Relaxed structures from a DFT study of perovskite BaTiO3 with 2 K for Ba and 1 O vacancy in 8 formula units; lowest arrangement found, stress-free

They can include metastable forms, forms that only their symmetry keeps from distorting, and reference structures, such as a clean host or a free molecule. Many lattices were held, and may come from another functional. Learned potentials proposed many of the starting structures, and made any amorphous part.

A crystal, started in the perovskite structure (6 Ba, 2 K, 23 O and 8 Ti atoms), loosely relaxed in PBEsol with the lattice free:
39
Lattice="7.8843 0.0099 -0.0036 0.0105 8.1365 -0.0145 -0.0036 -0.0141 7.8706" pbc="T T T"
O 5.917 2.03 0.019
O 5.922 6.156 -0.009
O 1.984 6.256 0.042
O 1.987 1.865 0.094
Ti 1.914 2.226 1.922
O 5.898 0.073 1.986
O 0.093 1.89 2.014
O 3.89 1.913 2.011
Ti 5.818 1.898 2.015
O 1.937 4.051 1.968
O 5.894 4.14 1.994
Ti 1.914 5.867 1.972
Ti 5.832 5.946 1.981
O 0.078 6.208 1.96
O 3.906 6.199 1.96
O 1.988 6.175 3.84
O 1.989 1.962 3.917
O 5.916 2.074 3.915
O 5.921 6.105 3.909
Ba 3.944 4.013 4.018
Ba 7.813 4.017 4.011
Ba 3.978 8.069 4.007
Ba 7.808 8.08 3.991
O 1.962 0.056 5.904
O 5.904 0.089 5.916
Ti 1.906 1.882 5.901
O 0.031 2.036 5.91
O 3.951 2.042 5.911
O 1.966 4.142 5.899
O 5.904 4.104 5.891
O 0.021 6.114 5.886
O 3.956 6.119 5.885
Ti 5.84 1.974 6.014
Ti 1.92 5.947 6.008
Ti 5.864 5.932 5.99
Ba 3.974 8.077 7.83
Ba 7.811 8.096 7.838
K 3.955 3.994 7.859
K 7.79 4.001 7.859

A crystal, started in the perovskite structure (6 Ba, 2 K, 23 O and 8 Ti atoms), loosely relaxed in PBEsol with the lattice free:
39
Lattice="8.0347 0.0003 -0.0057 0.0003 7.8959 0.0062 -0.0057 0.0063 7.9629" pbc="T T T"
Ba 4.01 3.993 0.039
Ba 8.028 4.006 0.054
Ba 0.002 7.862 0.079
Ba 4.014 7.855 0.068
O 0.088 1.958 1.947
O 6.065 3.883 1.949
O 0.04 5.893 1.948
O 4.059 5.887 1.939
O 2.032 7.862 1.915
O 6.054 7.869 1.916
O 4.071 1.965 1.95
O 2.031 3.897 1.95
Ti 1.937 1.981 2.115
Ti 5.898 1.977 2.108
Ti 1.934 5.997 2.084
Ti 5.955 6 2.078
Ba 3.994 4.024 3.929
Ba 8.006 4.025 3.938
O 1.983 5.874 3.928
O 6.008 5.87 3.917
K 3.997 7.856 3.936
K 8.011 7.869 3.948
O 2.097 1.962 3.972
O 5.939 1.958 3.974
O 2.082 0.024 5.927
O 5.902 0.018 5.929
O 2.091 3.831 5.896
O 5.88 3.824 5.902
O 3.952 5.898 5.944
O 7.935 5.893 5.932
Ti 1.809 1.986 5.976
Ti 6.197 1.984 5.976
O 8.02 1.987 5.967
Ti 2.123 6.032 5.983
Ti 6.082 6.035 5.988
O 2.127 1.941 7.798
O 5.918 1.934 7.805
O 1.975 5.906 7.862
O 6.011 5.906 7.873

A crystal, started in the perovskite structure (6 Ba, 2 K, 23 O and 8 Ti atoms), loosely relaxed in PBEsol with the lattice free:
39
Lattice="8.1175 0.0161 -0.0023 0.0155 7.94 -0.0024 -0.0016 -0.0021 7.835" pbc="T T T"
O 2.044 5.989 0.015
O 6.111 6.001 0.01
O 1.895 2.013 0.061
O 6.194 2.02 0.062
O 1.924 0.127 1.959
O 6.146 0.13 1.964
Ti 2.211 1.975 1.994
O 4.034 1.98 1.981
Ti 5.848 1.973 1.987
O 1.858 3.94 1.961
O 6.21 3.959 1.965
Ti 1.895 5.829 1.984
Ti 5.939 5.832 1.979
O 0.064 5.97 1.968
O 4.126 5.977 1.968
O 1.888 2.013 3.855
O 6.198 2.02 3.863
O 2.043 5.988 3.905
O 6.111 6.001 3.918
K 3.992 3.975 3.993
Ba 8.059 4.012 3.991
Ba 4.01 7.858 3.97
Ba 8.076 7.881 3.976
O 2.046 0.069 5.884
O 6.072 0.062 5.885
Ti 1.878 1.939 5.927
O 0.052 1.991 5.889
O 4.119 1.976 5.891
Ti 5.927 1.955 5.912
O 2.008 3.994 5.883
O 6.115 4.011 5.884
Ti 1.974 5.831 5.904
Ti 5.925 5.856 5.895
O 0.083 5.958 5.886
O 4.091 5.987 5.887
K 3.991 3.975 7.801
Ba 8.053 4.015 7.792
Ba 4.008 7.856 7.819
Ba 8.07 7.874 7.804

A crystal, started in the perovskite structure (6 Ba, 2 K, 23 O and 8 Ti atoms), loosely relaxed in PBEsol with the lattice free:
39
Lattice="8.0866 0.0027 0.0176 0.0027 7.836 0.0077 0.0176 0.0077 7.9815" pbc="T T T"
O 2.04 1.964 0.07
O 6.101 1.961 0.09
O 2.135 5.883 0.145
O 5.959 5.896 0.158
Ti 1.933 1.909 1.945
O 4.103 1.94 2
Ti 5.914 1.887 1.962
O 0.101 1.956 2.002
O 2.198 3.991 2.035
O 5.92 3.997 2.046
Ti 1.829 5.836 1.966
Ti 6.261 5.824 1.981
O 8.091 5.83 1.989
O 2.086 7.791 2.034
O 6.041 7.799 2.051
K 4.005 0.041 4.015
Ba 8.057 0.053 4.014
O 2.049 1.958 4.036
O 6.096 1.969 4.037
Ba 4.013 3.843 4.02
K 8.057 3.864 4.018
O 2.11 5.889 3.982
O 5.987 5.897 3.985
Ti 1.948 5.864 5.84
Ti 5.933 5.875 5.85
Ti 1.944 1.944 5.868
Ti 5.996 1.951 5.875
O 0.075 1.941 6.002
O 4.133 1.979 6.019
O 2.085 3.933 6.033
O 6.1 3.944 6.039
O 0.108 5.894 6.003
O 4.115 5.869 6.006
O 2.05 7.841 6.039
O 6.138 7.835 6.041
Ba 4.023 0.036 7.89
Ba 8.074 0.032 7.915
Ba 4.041 3.877 7.923
Ba 8.075 3.863 7.885

A crystal, started in the perovskite structure (Ba6K2Ti8O23), loosely relaxed in PBEsol with the lattice free:
{"group": "Pm", "cell": {"a": 7.989, "b": 7.825, "c": 8.076, "beta": 90.1}, "sites": [["Ba", "2c", 0.0093, 0.2557, 0.0009], ["Ba", "2c", 0.0112, 0.2542, 0.4999], ["Ba", "2c", 0.4955, 0.2579, 0.9978], ["K", "2c", 0.4999, 0.2569, 0.4977], ["O", "1a", 0.2469, 0, 0.5108], ["O", "1a", 0.2476, 0, 0.0108], ["O", "1a", 0.5006, 0, 0.7677], ["O", "1a", 0.5025, 0, 0.2332], ["O", "1a", 0.7514, 0, 0.4989], ["O", "1a", 0.9814, 0, 0.7623], ["O", "1a", 0.9818, 0, 0.2407], ["O", "1b", 0.2447, 0.5, 0.5048], ["O", "1b", 0.2484, 0.5, 0.0096], ["O", "1b", 0.4939, 0.5, 0.7508], ["O", "1b", 0.4947, 0.5, 0.246], ["O", "1b", 0.747, 0.5, 0.9895], ["O", "1b", 0.7507, 0.5, 0.49], ["O", "1b", 0.9893, 0.5, 0.7467], ["O", "1b", 0.9899, 0.5, 0.2502], ["O", "2c", 0.2438, 0.2495, 0.7559], ["O", "2c", 0.245, 0.2483, 0.2548], ["O", "2c", 0.7443, 0.2419, 0.7628], ["O", "2c", 0.7452, 0.2428, 0.2315], ["Ti", "1a", 0.2681, 0, 0.2388], ["Ti", "1a", 0.2682, 0, 0.7367], ["Ti", "1a", 0.7523, 0, 0.2742], ["Ti", "1a", 0.7524, 0, 0.7237], ["Ti", "1b", 0.2654, 0.5, 0.2473], ["Ti", "1b", 0.2657, 0.5, 0.7343], ["Ti", "1b", 0.7553, 0.5, 0.2643], ["Ti", "1b", 0.7565, 0.5, 0.7623]]}

A crystal, started in the perovskite structure (Ba6K2Ti8O23), relaxed in PBEsol with the lattice free:
{"group": "Cm", "cell": {"a": 11.197, "b": 11.183, "c": 8.074, "beta": 90.24}, "sites": [["Ba", "2a", 0.0063, 0, 0.4969], ["Ba", "2a", 0.0084, 0, 0.997], ["Ba", "4b", 0.2525, 0.243, 0.4956], ["Ba", "4b", 0.2533, 0.243, 0.9958], ["K", "2a", 0.4956, 0, 0.4942], ["K", "2a", 0.497, 0, 0.9944], ["O", "2a", 0.246, 0, 0.509], ["O", "2a", 0.2469, 0, 0.0073], ["O", "2a", 0.2519, 0.5, 0.9995], ["O", "4b", 0.1195, 0.1279, 0.7548], ["O", "4b", 0.12, 0.1271, 0.2528], ["O", "4b", 0.125, 0.377, 0.2614], ["O", "4b", 0.1252, 0.3773, 0.7386], ["O", "4b", 0.3642, 0.3803, 0.2646], ["O", "4b", 0.3643, 0.38, 0.737], ["O", "4b", 0.3692, 0.1264, 0.2526], ["O", "4b", 0.3699, 0.1267, 0.7531], ["O", "4b", 0.4974, 0.2509, 0.0112], ["O", "4b", 0.4982, 0.251, 0.5066], ["Ti", "2a", 0.2518, 0.5, 0.773], ["Ti", "2a", 0.2519, 0.5, 0.2254], ["Ti", "2a", 0.2607, 0, 0.2391], ["Ti", "2a", 0.2611, 0, 0.74], ["Ti", "4b", 0.0082, 0.2566, 0.7317], ["Ti", "4b", 0.0085, 0.2566, 0.2389]]}

A crystal, started in the perovskite structure (Ba6K2Ti8O23), relaxed in r2SCAN+rVV10 with the lattice free:
{"group": "Cm", "cell": {"a": 11.233, "b": 11.215, "c": 8.1, "beta": 90.25}, "sites": [["Ba", "2a", 0.006, 0, 0.4971], ["Ba", "2a", 0.0079, 0, 0.9971], ["Ba", "4b", 0.2524, 0.2436, 0.4958], ["Ba", "4b", 0.2532, 0.2434, 0.9959], ["K", "2a", 0.4956, 0, 0.4944], ["K", "2a", 0.4972, 0, 0.9946], ["O", "2a", 0.2466, 0, 0.5096], ["O", "2a", 0.2474, 0, 0.008], ["O", "2a", 0.2506, 0.5, 0.9993], ["O", "4b", 0.1194, 0.1287, 0.7545], ["O", "4b", 0.1199, 0.1279, 0.2528], ["O", "4b", 0.1247, 0.3774, 0.2611], ["O", "4b", 0.1249, 0.3777, 0.7384], ["O", "4b", 0.3637, 0.3806, 0.2632], ["O", "4b", 0.3638, 0.3804, 0.7378], ["O", "4b", 0.3697, 0.1258, 0.2526], ["O", "4b", 0.3704, 0.1261, 0.7531], ["O", "4b", 0.4979, 0.2499, 0.0117], ["O", "4b", 0.4981, 0.2504, 0.5073], ["Ti", "2a", 0.2514, 0.5, 0.7733], ["Ti", "2a", 0.2515, 0.5, 0.2248], ["Ti", "2a", 0.2617, 0, 0.2388], ["Ti", "2a", 0.262, 0, 0.7395], ["Ti", "4b", 0.0085, 0.2572, 0.7315], ["Ti", "4b", 0.0089, 0.2572, 0.2386]]}

A crystal, started in the perovskite structure (Ba6K2Ti8O23), relaxed in LDA with the lattice free:
{"group": "Cm", "cell": {"a": 11.077, "b": 11.075, "c": 7.96, "beta": 90.13}, "sites": [["Ba", "2a", 0.0063, 0, 0.4972], ["Ba", "2a", 0.0071, 0, 0.9973], ["Ba", "4b", 0.2519, 0.2431, 0.4965], ["Ba", "4b", 0.2525, 0.2435, 0.9965], ["K", "2a", 0.4948, 0, 0.4954], ["K", "2a", 0.4963, 0, 0.9952], ["O", "2a", 0.2467, 0, 0.5062], ["O", "2a", 0.2474, 0, 0.0049], ["O", "2a", 0.2502, 0.5, 0.9996], ["O", "4b", 0.121, 0.1272, 0.754], ["O", "4b", 0.1213, 0.1265, 0.2517], ["O", "4b", 0.1256, 0.3772, 0.2627], ["O", "4b", 0.1259, 0.3774, 0.7377], ["O", "4b", 0.3661, 0.3796, 0.2633], ["O", "4b", 0.3661, 0.3795, 0.7377], ["O", "4b", 0.3705, 0.1267, 0.2519], ["O", "4b", 0.371, 0.1269, 0.753], ["O", "4b", 0.498, 0.2507, 0.0082], ["O", "4b", 0.4983, 0.2512, 0.5049], ["Ti", "2a", 0.2502, 0.5, 0.7718], ["Ti", "2a", 0.2503, 0.5, 0.2269], ["Ti", "2a", 0.2589, 0, 0.2414], ["Ti", "2a", 0.2593, 0, 0.7426], ["Ti", "4b", 0.0061, 0.256, 0.7343], ["Ti", "4b", 0.0063, 0.2563, 0.2408]]}
